{"compound": "low-density a-InGaZnO4 (ρ = 4.75 g/cm³)", "system": "O atom (neighbours Zn at 2.03 Å (which has 5 O), In at 2.04 Å (4 O), In at 2.13 Å (5 O); 2.52 Å from the defect) at an O vacancy (charge +2; the missing O was bonded to 3 In; nearest metals In at 2.2 Å, In at 2.3 Å, In at 2.6 Å, Ga at 3.3 Å and Zn at 3.7 Å)", "method": "r²SCAN ΔSCF", "remark": "not checked against measurements; a learned potential made the glass; includes a lasting rearrangement of the glass; without the cell's charged background, about 0.2 eV higher per unit of positive charge", "O 1s core-level shift (CLS) from the mean O binding energy in the pristine film [eV]": 0.25}